| Formula | Space group | Method | Result |
|---|---|---|---|
| monoclinic Cr2VO5 | C2/c | r2SCAN+U | average volume per atom 9.7 A^3/atom |
| GdV2Fe4Ga6 | Immm | DFT (r2SCAN) | maximum local magnetic moment 7.15 μ_B; J_s 0.15 T; unsigned degree of spin polarisation at E_F 2 % |